- lutetium tantalate in Pnc2: HSEsol (remark: doubtful: it includes the strain energy of another functional's geometry) ΔE relative to the P2/c configuration 37.95 meV atom⁻¹